Computed values

* Cu2SnSe2S (Cmc21): r2SCAN+rVV10 Wulff shape elongation 1.01, flatness of the minimum-surface-energy crystal shape 1.227, area fraction of the dominant facet family in the Wulff shape 30 %, ⟨γ⟩_Wulff 0.44 J/m^2, E_f of a 5 nm nanoparticle -0.261 eV per atom, sphericity Ψ of the equilibrium particle shape 0.89
* 1T-zirconium(IV) telluride: r2SCAN+rVV10 Wulff shape elongation 1, flatness of the minimum-surface-energy crystal shape 3.25, area fraction of the dominant facet family in the Wulff shape 54 %, ⟨γ⟩_Wulff 0.35 J/m^2, E_f of a 5 nm nanoparticle -0.946 eV per atom, sphericity Ψ of the equilibrium particle shape 0.74
* Y2AuGa3 (P3m1): r2SCAN meta-GGA Wulff shape elongation 1, flatness of the minimum-surface-energy crystal shape 1.196, area fraction of the dominant facet family in the Wulff shape 32 %, ⟨γ⟩_Wulff 1.26 J/m^2, E_f of a 5 nm nanoparticle -0.612 eV per atom, sphericity Ψ of the equilibrium particle shape 0.95
* LiFe2P2 (I4/mmm): r2SCAN meta-GGA Wulff shape elongation 1, flatness of the minimum-surface-energy crystal shape 2.06, ⟨γ⟩_Wulff 1.00 J/m^2, E_f of a 5 nm nanoparticle -0.362 eV per atom
* La4RuAg (F-43m): r2SCAN+rVV10 Wulff shape elongation 1, flatness of the minimum-surface-energy crystal shape 1, ⟨γ⟩_Wulff 1.00 J/m^2, E_f of a 5 nm nanoparticle -0.026 eV per atom, sphericity Ψ of the equilibrium particle shape 0.98, A({100})/A_total from the Wulff construction 7.3 %
* TbInGe2O7 (C2): r2SCAN meta-GGA Wulff shape elongation 1.022, flatness of the minimum-surface-energy crystal shape 1.14
* Fe5Si2B (I4/mcm): r2SCAN meta-GGA Wulff shape elongation 1, flatness of the minimum-surface-energy crystal shape 1.2, ⟨γ⟩_Wulff 2.03 J/m^2, E_f of a 5 nm nanoparticle -0.056 eV per atom, sphericity Ψ of the equilibrium particle shape 0.96
* Y4SeS2 (R-3m): r2SCAN meta-GGA Wulff shape elongation 1.09, flatness of the minimum-surface-energy crystal shape 1, ⟨γ⟩_Wulff 0.734 J/m^2, E_f of a 5 nm nanoparticle -1.719 eV per atom